Simulation summary

formula	space group	case	functional	remark	result	expt.
monoclinic FeMn4Pd4	C2/m, monoclinic	-	PET-OMat-S (machine-learned potential)	not the ground state	bulk elastic modulus 115 GPa	-
hexagonal PbSSeZn	P63mc, hexagonal	-	HSE	-	mean atomic volume 28.7 Å³/atom	-
tetragonal Co4Pt3Ti	I4/mmm, tetragonal	at 9 GPa	r²SCAN	doubtful: two programs disagree under PBEsol	density of states within about 0.2 eV of the Fermi energy 0.870 states/eV per atom; largest on-site spin moment 1.776 Bohr magnetons	-
tetragonal Mn3TaTi2	P4/mmm, tetragonal	-	mBEEF	doubtful: it includes the strain energy of another functional's geometry	heat of formation -0.12 eV per atom	-
rhombohedral GeS6Sn2	R-3, rhombohedral	at 4 GPa	r²SCAN+rVV10	-	lattice constant a 6.127 angstrom; unit-cell parameter c 16.57 angstrom; density ρ 4.645 g/cc; mean nearest-neighbour distance 2.437 angstrom; min. Ge–1NN distance 2.407 angstrom; longest Ge–X distance (X = first-shell neighbor) 2.407 angstrom	-
tetragonal copper aluminum ditelluride	I-42d, tetragonal	+3% biaxial strain in the (001) plane	HSE	-	average electron effective mass 0.14 m_e	-
MgHgZn2S3Se	Cm	-	GGA-PBEsol	without LO-TO splitting	highest Γ-point phonon frequency 344 1/cm	-
tetragonal platinum(II) sulfide	P42/m, tetragonal	-2% biaxial strain in the (100) plane	HSE	-	unit-cell parameter c 6.461 angstrom; density ρ 11.30 g/cc; mean nearest-neighbour distance 2.303 angstrom; min. Pt–1NN distance 2.290 angstrom; longest Pt–X distance (X = first-shell neighbor) 2.340 angstrom; strain component in the direction normal to (100) 2.127 %	unstrained PtS (P42/mmc): density = 10.04 g/cm³ (300 K)
trigonal CPb4Si7	P3m1, trigonal	-	r²SCAN	-	mean atomic volume 24.7 Å³/atom	-
S3SeSnW	-	2D sheet	SOGGA	doubtful	vacuum work function 5.26 eV	-
cubic Ir7Zr	Fm-3m, cubic	+2% uniaxial strain along [110], other dimensions held	r²SCAN	-	calculated bandgap energy 0.00 eV	-
monoclinic HfSe6SnTa	Cm, monoclinic	-	r²SCAN-L	doubtful: it includes the strain energy of another functional's geometry	heat of formation -0.89 eV per atom	-
CrFe2Cu	I4/mmm	-	PBEsol+SOC	doubtful	calculated bandgap energy 0.00 eV	-
NbRuCo4	F-43m	-	PET-OMat-S (machine-learned potential)	-	mean atomic volume 12.4 Å³/atom	-
hexagonal CN	P63mc, hexagonal	-	vdW-DF-cx	-	density of states within about 0.2 eV of the Fermi energy 0.430 states/eV per atom; average Fermi velocity 5.225 10⁵ m/s	-
rhombohedral cobalt(III) chloride	R-3, rhombohedral	-	HSE	-	calculated lowest direct bandgap 3.173 eV; median energy of optical transitions 6.148 eV	-